Simulation summary

formula  symmetry  theory  result
Sr<sub>7</sub>H<sub>12</sub>Cl<sub>2</sub>  P-6, hexagonal  r²SCAN  rms displacement along one axis at 0 K (Sr) 0.043 Å; rms displacement along one axis at 0 K (H) 0.146 Å; rms displacement along one axis at 0 K (Cl) 0.059 Å
NbRhGe  F-43m, cubic  r²SCAN  rms displacement along one axis at 0 K (Nb) 0.032 Å; rms displacement along one axis at 0 K (Rh) 0.032 Å; rms displacement along one axis at 0 K (Ge) 0.037 Å
Ca2GaRuO6  P21/c  r²SCAN  rms displacement along one axis at 0 K (Ca) 0.048 Å; rms displacement along one axis at 0 K (Ga) 0.036 Å; rms displacement along one axis at 0 K (Ru) 0.029 Å; rms displacement along one axis at 0 K (O) 0.055 Å
SrMg<sub>2</sub>N<sub>2</sub>  P-3m1, trigonal  r²SCAN  rms displacement along one axis at 0 K (Sr) 0.040 Å; rms displacement along one axis at 0 K (Mg) 0.050 Å; rms displacement along one axis at 0 K (N) 0.057 Å
RbMnSb  P4/nmm, tetragonal  r2SCAN+rVV10  rms displacement along one axis at 0 K (Rb) 0.052 Å; rms displacement along one axis at 0 K (Mn) 0.050 Å; rms displacement along one axis at 0 K (Sb) 0.041 Å
Cr<sub>2</sub>Se<sub>3</sub>S  P3m1, trigonal  r2SCAN+rVV10  rms displacement along one axis at 0 K (Cr) 0.041 Å; rms displacement along one axis at 0 K (Se) 0.041 Å; rms displacement along one axis at 0 K (S) 0.049 Å
YPS  Pnma, orthorhombic  r²SCAN  rms displacement along one axis at 0 K (Y) 0.038 Å; rms displacement along one axis at 0 K (P) 0.050 Å; rms displacement along one axis at 0 K (S) 0.048 Å
Ho<sub>2</sub>CdS<sub>4</sub> spinel  -  r2SCAN+rVV10  rms displacement along one axis at 0 K (Ho) 0.036 Å; rms displacement along one axis at 0 K (Cd) 0.043 Å; rms displacement along one axis at 0 K (S) 0.051 Å